DFT results

We ran DFT-PBE on orthorhombic ordered AlP<sub>0.75</sub>As<sub>0.25</sub> in Amm2 and found that its hole mass (harmonic mean over directions) is 0.306 m_e, its shear modulus (Hill average) is 45.26 GPa, its Young's modulus (Hill average) is 113.9 GPa, its highest zone-centre vibration of the computed cell is 417.5 cm⁻¹, its Poisson's ratio (Hill average) is 0.259 and its Vickers hardness (empirical estimate) is 6.834 GPa.